Computed values

- RbK2Ho(PO4)2 (P-3m1): r²SCAN (remark: 4f levels left out) calculated E_gap 5.7 eV
- LaGeBi (Cmcm): rev-vdW-DF2 calculated E_gap 0.0 eV
- altaite (lead telluride): rev-vdW-DF2 calculated E_gap 0.8 eV; vs experimental value: band gap 0.32 eV (rock salt, 300 K)
- Ba2Zr7O16 (R-3): HSE06 calculated E_gap 5.4 eV
- YMoN3 (C2/c): HSE06 calculated E_gap 3.0 eV
- monoclinic Nd4Al2O9: r²SCAN (remark: 4f levels left out) calculated E_gap 4.6 eV
- Sr3Mo2O7 (C2/c): r²SCAN+U calculated E_gap 1.3 eV
- Cs2NaSbCl6 double perovskite: HSE06 calculated E_gap 3.9 eV
- dolomite-type SrSn(BO3)2 (R-3): DD-r²SCANH with spin-orbit coupling calculated E_gap 7.7 eV
- PbAu3O6 (C2/m): HSE06 calculated E_gap 0.4 eV
- LiNb7O12 (P21/c): r²SCANh calculated E_gap 0.8 eV
- Sr4Ta2O9 (P-3c1): r²SCAN calculated E_gap 4.7 eV; vs experimental value: Sr4Ta2O9 (cubic): band gap 4.81 eV (powder)
- Na2ZnS2 (Ibam): DD-r²SCANH with spin-orbit coupling calculated E_gap 4.6 eV
- AgGeON (Pmc21): HSE06 calculated E_gap 2.0 eV
- ZrSnO4 (P2/c): DD-RSH-CAM with spin-orbit coupling calculated E_gap 6.5 eV
- CaLa2Bi2 (I4/mmm): r²SCAN calculated E_gap 0.0 eV